DFT results

* TiSi2 (Cmcm), Ta migration by the interstitial mechanism, axes a < c < b: RPBE on r²SCAN geometries (remark: not checked against measurements) Em in the (010) plane 1.91 eV, Em (3D) 3.04 eV, highest saddle-point energy along the Ta diffusion path relative to bulk Ta 6.24 eV, energy cost of the true interstitial over the most stable form, where it replaces a host atom on its site 0.64 eV, direct interstitial hopping barrier (no intermediate substitutional configuration) 1.30 eV
* (0001)-oriented β-Si3N4 with surface concentrations of 6.0 × 10¹⁴ NH2/cm² and 6.0 × 10¹⁴ NH/cm², O atom (in a molecule with no bond to the surface; bonded to H and C; donating an H bond to O) of intact adsorbed 2,2,6,6-tetramethyl-3,5-heptanedione (enol), θ = 0.67 nm⁻²: r²SCAN ΔSCF on r²SCAN+rVV10 geometries (remark: not checked against measurements) core-level O 1s binding-energy shift (relative to O bonded to H and C in gaseous Hthd) -0.67 eV, initial-state part of the O 1s shift (relative to O bonded to H and C in gaseous Hthd) 0.13 eV, final-state (screening) part of the O 1s shift (relative to O bonded to H and C in gaseous Hthd) -0.80 eV
* bare Ir(111), band of the antisymmetric deformation of CH3 bonded to C (mixed with the bend of CH bonded to two C and Pt; one mode per cell) at the reacting site after the step Pt(MeCp)Me3 → Pt(MeCp)Me2* + Me*, 1.0 nm² cell: rev-vdW-DF2 (remark: such values missed their lab check in r2SCAN+rVV10; other bonds also changed, which the equation doesn't show; the product may have lower forms) harmonic frequency ω 1388 1/cm
* Ru(CO)4 adsorbate on the Al/Ru-terminated RuAl(110) facet: optB88-vdW//rev-vdW-DF2 (remark: the same calculation in rev-vdW-DF2 missed its lab check on binding energies; a bond is so stretched that an adsorbate may be little more than its pieces; a ligand is bound by another atom than usual) harmonic Gibbs free energy of adsorption at 10 Pa and 200 °C -3.39 eV, harmonic Gibbs free energy of adsorption at 10 Pa and 300 °C -3.05 eV, harmonic Gibbs free energy of adsorption at 10 Pa and 400 °C -2.71 eV
* diamond cubic Si (Fd-3m, cubic), defect pair of a substitutional Sn dopant and a substitutional Te dopant (Sn_Si–Te_Si), lowest-energy structure taken separately for each charge: HSE06 Fermi level above EV at which the stable charge state changes between +2 and +1, for a hydrostatic volume change of -1.5% 0.744 eV, Fermi level above EV at which the stable charge state changes between +2 and +1, for a hydrostatic volume change of +1.5% 0.769 eV, ε(+2/+1) − E_VBM at -2% (001) biaxial strain, lowest-energy orientation 0.610 eV, ε(+2/+1) − E_VBM at +2% (001) biaxial strain, lowest-energy orientation 0.571 eV, Fermi level above EV at which the stable charge state changes between +2 and +1, for the lowest-energy defect orientation at -1% strain under uniaxial stress along [110] 0.663 eV, Fermi level above EV at which the stable charge state changes between +2 and +1, for the lowest-energy defect orientation at +1% strain under uniaxial stress along [110] 0.699 eV
* amorphous phase of In-Ga-Zn-O with 1:3:6 cation stoichiometry, Zn atom (neighbours O at 1.93, 2.11, 2.14 and 2.48 Å; H at 1.64 Å; nearest metal Ga at 2.82 Å; 1.64 Å from the defect) at an O vacancy holding two H (charge 0; as two H on metals; the missing O was bonded to 3 In and 1 Zn; nearest metals Zn at 2.3 Å, In at 2.3 Å, In at 2.4 Å, In at 2.5 Å and In at 3.0 Å): LAK on r²SCAN geometries (remark: such values missed their lab check; a learned potential made the glass) C_Q(⁶⁷Zn) 41.0 MHz, η (EFG) 0.73
* aqueous oxidation of the Si-H bond of SiH(NH2)2-H (a cluster model of hydrogen-rich nitride or polysilazane) by peracetic acid, extra explicit H2O: 3, etchant: 1 mol/L, reaction type: multistep oxidation: ωB97M-V/SMD//B3LYP-D4 (remark: this method missed its lab check; probably overstates the barrier, as another protonated group would leave first) in vacuo electronic energy contribution to the free energy of activation at 25 °C 34.3 kJ mol⁻¹, continuum solvation contribution to the Gibbs energy of activation at 25 °C 28.4 kJ mol⁻¹, contribution of the zero-point energy change to the free energy of activation at 25 °C -5.7 kJ mol⁻¹, thermal enthalpy contribution to ΔG‡ at 25 °C -1.6 kJ mol⁻¹, entropic barrier −TΔS‡ at 25 °C 3.8 kJ mol⁻¹
* MoO2Cl2 adsorbed on AlN(10-10), with one F on each top Al and one H on each top N, coverage 1.08 per nm², intact: r²SCAN+rVV10 (remark: not checked against measurements) Ead (negative values indicate attraction to the surface) -0.89 eV
* N replacing one Si atom near the interface of the HfO2/Si(001) stack after H addition, at a depth of 8.2 Å in Si, measured from interface 2 between its lower (001) face and HfO2: HSE06 (remark: one site in one model; the passivant doesn't stay bonded at the defect) total spin magnetisation in charge state 0 0.00 Bohr magnetons
* surface reaction SiHCl3_ad → SiCl3_ad + H_ad on Si-terminated MoSi2(112) (tetragonal phase) in the presence of 16.9 coadsorbed F per nm², 1.24 nm² of surface per periodic cell: harmonic transition-state theory on optB88-vdW//rev-vdW-DF2 (remark: the same calculation in rev-vdW-DF2 missed its lab check on clean surfaces' barriers; the surface itself rearranges; the layer rearranges into a higher form than its reference, and a lower one may exist; the layer has a lower arrangement that the search missed; may include a further rebuilding of the surface; further bonds break past the saddle) 300 °C reverse rate constant per site at unit coverages, log10(k/s⁻¹) -5.7
* reaction Co(tmeda)Cl2* → Co(CH3N(CH3)CH2CHN(CH3)CH3)Cl2* + H* on Si-terminated CoSi2(111) precovered with 5.4 CH3 per nm², 1.49 nm² cell, tmeda: tetramethylethylenediamine: optB88-vdW//rev-vdW-DF2 (remark: the same calculation in rev-vdW-DF2 missed its lab check on clean surfaces' barriers; the surface itself rearranges; the clean surface was searched harder than the layer; only an estimate, as no saddle converged; the clean surface's value is doubtful) ΔEa,app (covered − clean), with gas-phase reference states 0.28 eV
* Mo1 P1 (P-6m2, hexagonal), In_i diffusion: RPBE on r²SCAN geometries (remark: not checked against measurements) Em in the (001) plane 2.26 eV, Em (3D) 2.72 eV, highest saddle-point energy along the In diffusion path relative to bulk In 9.86 eV, energy cost of the true interstitial over the most stable form, where it replaces a host atom on its site 2.19 eV, direct interstitial hopping barrier (no intermediate substitutional configuration) 0.53 eV
* initially bare MgO(100), then modified (O replaced by 2 F: 5.7 per nm²), recoil ejection of MgF4 from the surface, kick along the outward normal to the group MgF4 as a whole with ligands that it shared with its neighbours, which has 1 Mg-O and 8 F-Mg bonds to the surface and whose Mg lies 0.16 Å below the highest atom, 1.41 nm² cell at 0 K: PBEsol on r²SCAN geometries (remark: not checked against measurements) unrelaxed removal energy of neutral MgF4 (all atoms fixed) 16.78 eV
* adsorbate-free ZrN(100), ordered monolayer of the phosphonic acid C8H19O3P (R-PO(OH)2 → RPO3H* + ½ H2, R = octyl): r²SCAN+rVV10 on rev-vdW-DF2 geometries (remark: not checked against measurements; a small difference, which magnifies errors) ΔE_rxn per additional molecule for a coverage change from 3.18 to 3.82 nm⁻² (exothermic if negative) -4.7 eV, ΔE_rxn per additional molecule for a coverage change from 3.82 to 4.77 nm⁻² (exothermic if negative) -4.8 eV
* Pca2_1 HfO2 (010) slab in vacuum (6 cation layers), polar along c, each face carrying 1 HF per 26 Å² surface cell: LDA on r²SCAN+rVV10 geometries (remark: not checked against measurements; the bare film is only metastable) average adsorption energy E_ads per HF molecule, referenced to the clean slab (negative if favourable) -2.647 eV
* α-Al2O3 (R-3c, rhombohedral), Ta at the Al position (Ta_Al), spin-polarized, total moment 3 μB at charge state -1 and 2 μB at charge state -2: DD-r²SCAN (remark: from an extrapolated curve; such values missed their lab check) relaxation energy in charge state -2, from the equilibrium geometry of charge state -1 2.62 eV